formula, space group, case, method, remark, result
H-covered Si(110) with one adatom bound to each topmost Si, -, "etch step H2O2(g) → H2O (near the surface, with no covalent bond to it) + O (on the site's own Si and its neighbour Si), with the surface's Si-Si (the named bond) parted (the first reaction of H2O2 near the Si-Si chain bond of (*Si)(*SiH)2Si(OH)), computational cell spanning 1.25 nm² in the surface plane", r2SCAN+rVV10, -, "Δμ_z per cell (surface with adsorbed products − initial surface, z pointing out of the surface) -0.39 e Å"
"Se-doped 3C-SiC (F-43m, 7.6×10²⁰ cm⁻³, 1.56% of C sites substituted)", -, "periodically doped with neutral impurities, r2SCAN cell parameters from before doping, excluding SOC", LAK on r2SCAN geometries, not checked against measurements, number of conduction electrons per impurity atom 2
monoclinic HfO₂, No. 14, "Nb–F complex (Nb_Hf–F_O), charge +1, spin 1/2, on the O site with 3 Hf at a mean 2.08 Å, about C1 symmetry, nucleus: O with 1 Nb at 2.08 Å and 3 Hf at 2.17 to 2.28 Å, 2.08 Å from the atom with the most spin", HSE06 hybrid DFT, -, isotropic ¹⁷O HFCC 2.27 MHz; A_dip(¹⁷O) (A∥ = A_iso + 2A_dip) -4.12 MHz; ¹⁷O quadrupolar coupling constant C_Q -1.64 MHz; electric field gradient asymmetry parameter 0.69; net spin within the atom's Voronoi cell 0.031 electrons; p-projected spin magnetization within the atom's PAW sphere 0.008 electrons
gaseous Ir(iPr-amd)(C2H4), -, "name: (N,N'-diisopropylacetamidinato)(ethylene)iridium", ωB97M-V//ωB97X-D3(BJ), -, Ir 5d character of the orbital vacated on vertical ionization 72 %; N 2p character of the orbital vacated on vertical ionization 21 %; r_rms of the orbital vacated on vertical ionisation 1.6 angstrom